DFT results

GaIn6N2As5 (Cm), Ti replacing In (site 2 of 6), 1 out of 18 by r2SCAN → a-axis lattice constant 6.976 angstrom, b-axis length 4.028 angstrom, c-axis length 23.57 angstrom, average distance from the dopant site to its 4 nearest neighbors 2.447 angstrom, relative change in volume per atom -0.715 %
BaMnRhP2 (I-4m2), Re substituting for Mn, 1 in 5 by r2SCAN → a-axis lattice constant 3.965 angstrom, c-axis length 12.35 angstrom, average distance from the dopant site to its 4 nearest neighbors 2.352 angstrom, relative change in volume per atom 1.235 %